Simulation summary

## clean Mo(110), inhibitor layer of trimethoxy(propyl)silane (bound by Si(nPr)(OMe)3 → SiC5H13O2* + CH2O* + ½ H2), 1.54 nm² surface unit cell, packing density 0.7 molecules/nm²
r2SCAN+rVV10 results
remark: the first product reacted further
mean Si–Mo bond distance between adsorbate and surface: 2.51 Å
mean O–Mo bond distance between adsorbate and surface: 2.22 Å
average Bader charge on each molecule's largest adsorbed fragment: -0.41 e
μ_cell(inhibited) − μ_cell(uninhibited), positive for the positive end outward: 0.81 e Å